Computed values

Task: estimate the PBE0 result for a silicon substitutional on scandium paired with a silicon substitutional on scandium in cubic Sc2O3.
Answer: charge-state transition level (+3/+2) referenced to the VBM 1.00 eV, charge-state transition level (+2/0) referenced to the VBM 5.29 eV and charge-state transition level (0/-2) referenced to the VBM 5.49 eV

Q: What does r²SCAN with HSE06 band edges give for a boron vacancy in YMoB4 (Pbam) (site 4h at 0.21 0.81 0.5)?
A: The charge-state transition level (+1/0) referenced to the VBM is 0.29 eV and the charge-state transition level (+1/0) under the CBM is 0.24 eV.

Task: estimate the HSE06 result for interstitial Te in Ga2TeSe2 (I41md) (remark: further charges may be stable).
Answer: charge-state transition level (+2/0) referenced to the VBM 0.37 eV, charge-state transition level (+2/0) under the CBM 2.15 eV, charge-state transition level (0/-2) referenced to the VBM 2.42 eV and charge-state transition level (0/-2) under the CBM 0.11 eV

Q: What does HSE06 give for a nitrogen substitutional on oxygen in CaHfTi2O7 (P-1) (site 2i at 0.07 0.22 0.79) (remark: further charges may be stable)?
A: The charge-state transition level (+3/+1) referenced to the VBM is 1.96 eV, the charge-state transition level (+3/+1) under the CBM is 2.67 eV, the charge-state transition level (+1/-1) referenced to the VBM is 2.10 eV and the charge-state transition level (+1/-1) under the CBM is 2.53 eV.

Task: estimate the r2SCAN result for S on N's site next to interstitial N in wurtzite GaN (P63mc) (remark: S_N–N_i(+4) has rearranged away from the named sites; S_N–N_i(+4) may not be converged; the host may rearrange around S_N–N_i(+2)).
Answer: charge-state transition level (+4/+2) referenced to the VBM -0.42 eV

Task: estimate the r²SCAN with HSE06 band edges result for Li vacancy in Rb2Li14Pb3O14 (Immm) (site 16o at 0.23 0.34 0.13) (remark: further charges may be stable).
Answer: charge-state transition level (0/-1) referenced to the VBM 1.37 eV and charge-state transition level (0/-1) under the CBM 2.06 eV

Task: estimate the HSE06 result for a germanium substitutional on yttrium paired with a fluorine substitutional on oxygen in bixbyite Y2O3 (remark: some electrons of F_O–Ge_Y(-4) may be the host's own; the host may rearrange around F_O–Ge_Y(-4)).
Answer: charge-state transition level (-2/-4) referenced to the VBM 5.50 eV and charge-state transition level (-2/-4) under the CBM 0.16 eV

Q: What does r²SCAN with HSE06 band edges give for an antimony substitutional on tin in YSnF7 (P21/c) (remark: further charges may be stable)?
A: The charge-state transition level (+1/-1) referenced to the VBM is 5.20 eV and the charge-state transition level (+1/-1) under the CBM is 2.46 eV.

Task: estimate the HSE06 result for N on S's site in Ag2ZnSiS4 (Pc) (site 2a at 0.61 0.13 0.01).
Answer: charge-state transition level (+1/0) referenced to the VBM 0.18 eV, charge-state transition level (+1/0) under the CBM 2.77 eV, charge-state transition level (0/-1) referenced to the VBM 0.31 eV and charge-state transition level (0/-1) under the CBM 2.65 eV

Q: What does r²SCAN with HSE06 band edges give for a titanium substitutional on magnesium in periclase (MgO)?
A: The charge-state transition level (+2/+1) referenced to the VBM is 3.40 eV, the charge-state transition level (+2/+1) under the CBM is 3.15 eV, the charge-state transition level (+1/0) referenced to the VBM is 5.01 eV and the charge-state transition level (+1/0) under the CBM is 1.53 eV.

Q: What does r²SCAN+rVV10 with HSE06 band edges give for a lithium substitutional on calcium in CaAl2Te4 (P4/nbm)?
A: The charge-state transition level (0/-1) referenced to the VBM is 0.04 eV and the charge-state transition level (0/-1) under the CBM is 1.93 eV.

Q: What does r²SCAN with HSE06 band edges give for interstitial O in BiMg2O2(PO4) (Pnma) (remark: further charges may be stable)?
A: The charge-state transition level (+1/0) referenced to the VBM is 1.04 eV, the charge-state transition level (+1/0) under the CBM is 4.04 eV, the charge-state transition level (0/-2) referenced to the VBM is 2.54 eV and the charge-state transition level (0/-2) under the CBM is 2.54 eV.

Q: What does r²SCAN with HSE06 band edges give for a magnesium substitutional on copper in CuGePS (R3m)?
A: The charge-state transition level (+1/0) referenced to the VBM is 0.62 eV and the charge-state transition level (+1/0) under the CBM is 0.03 eV.

Task: estimate the r2SCAN result for a divacancy (V2) in c-Si.
Answer: charge-state transition level (+1/0) referenced to the VBM 0.04 eV, charge-state transition level (0/-1) referenced to the VBM 0.49 eV and charge-state transition level (-1/-2) referenced to the VBM 0.80 eV

Q: What does r²SCAN with HSE06 band edges give for a mercury vacancy in Ag2HgGeS4 (I-42m) (remark: further charges may be stable)?
A: The charge-state transition level (+2/0) referenced to the VBM is 0.17 eV, the charge-state transition level (+2/0) under the CBM is 1.06 eV, the charge-state transition level (0/-2) referenced to the VBM is 0.46 eV and the charge-state transition level (0/-2) under the CBM is 0.77 eV.

Task: estimate the r²SCAN with HSE06 band edges result for a thulium substitutional on lithium in Li4SeO5 (C2/c) (site 8f at 0.11 0.17 0.44) (remark: further charges may be stable; 4f levels left out).
Answer: charge-state transition level (+2/0) referenced to the VBM 2.48 eV and charge-state transition level (+2/0) under the CBM 2.32 eV

Q: What does r²SCAN with HSE06 band edges give for interstitial H in ZnBeGe2N4 (I-4)?
A: The charge-state transition level (+1/-1) referenced to the VBM is 3.16 eV and the charge-state transition level (+1/-1) under the CBM is 0.67 eV.

Task: estimate the HSE06 result for interstitial oxygen in Sm(SeO3)Cl (Pnma) (remark: 4f levels left out).
Answer: charge-state transition level (+2/0) referenced to the VBM 0.75 eV, charge-state transition level (+2/0) under the CBM 5.29 eV, charge-state transition level (0/-2) referenced to the VBM 3.12 eV and charge-state transition level (0/-2) under the CBM 2.92 eV

Q: What does DD-RSH-CAM give for interstitial indium in zinc blende InSb?
A: The charge-state transition level (+1/0) referenced to the VBM is 0.40 eV and the charge-state transition level (+1/0) under the CBM is 0.00 eV.

Q: What does r²SCAN+rVV10 with HSE06 band edges give for O on F's site in Sn5(BF4)F9 (P21/c) (site 4e at 0.36 0.64 0.61)?
A: The charge-state transition level (+1/-1) referenced to the VBM is 1.88 eV and the charge-state transition level (+1/-1) under the CBM is 3.05 eV.

Q: What does r²SCAN with HSE06 band edges give for Si vacancy in reidite (ZrSiO4) (I41/a) (remark: further charges may be stable)?
A: The charge-state transition level (-1/-4) referenced to the VBM is 2.36 eV and the charge-state transition level (-1/-4) under the CBM is 3.62 eV.

Task: estimate the HSE06 result for a bromine substitutional on selenium in α-GeSe (remark: further charges may be stable).
Answer: charge-state transition level (+1/-1) referenced to the VBM 1.27 eV and charge-state transition level (+1/-1) under the CBM 0.08 eV

Q: What does HSE06 give for a vanadium substitutional on tin in inverse spinel Mg2SnO4 (Imma)?
A: The charge-state transition level (+1/0) referenced to the VBM is 1.34 eV, the charge-state transition level (+1/0) under the CBM is 3.14 eV, the charge-state transition level (0/-1) referenced to the VBM is 3.50 eV and the charge-state transition level (0/-1) under the CBM is 0.97 eV.

Q: What does HSE06 give for Ti on Hf's site in Hf2TiS6 (C2/m)?
A: The charge-state transition level (0/-1) referenced to the VBM is 1.30 eV and the charge-state transition level (0/-1) under the CBM is 0.01 eV.